Calculated properties

r2SCAN run on Sc2Pt2CuZn in Ibam finished: free-carrier plasma frequency = 4.17 eV, root-mean-square Fermi velocity = 4.77 ×10⁵ m/s, ρ0λ product = 14.3 ×10⁻¹⁶ Ω m², lowest free-carrier plasma energy = 3.55 eV, ωp,max = 4.54 eV, ρ0λ along the best axis = 12.3 ×10⁻¹⁶ Ω m²
r2SCAN run on La5Cu2Ga3Al15 in I4mm finished: free-carrier plasma frequency = 2.51 eV, root-mean-square Fermi velocity = 3.15 ×10⁵ m/s, ρ0λ product = 27.6 ×10⁻¹⁶ Ω m², lowest free-carrier plasma energy = 2.29 eV, ωp,max = 2.61 eV, ρ0λ along the best axis = 25.3 ×10⁻¹⁶ Ω m²
r2SCAN+rVV10 run on La3Pd3Te4 in I-43d finished: free-carrier plasma frequency = 1.67 eV, root-mean-square Fermi velocity = 1.83 ×10⁵ m/s, ρ0λ product = 34.4 ×10⁻¹⁶ Ω m²
r2SCAN run on Ti4Pd2Pt3 in C2/m finished: free-carrier plasma frequency = 2.29 eV, root-mean-square Fermi velocity = 2.36 ×10⁵ m/s, ρ0λ product = 24.9 ×10⁻¹⁶ Ω m², lowest free-carrier plasma energy = 1.91 eV, ωp,max = 2.58 eV, ρ0λ along the best axis = 19.4 ×10⁻¹⁶ Ω m²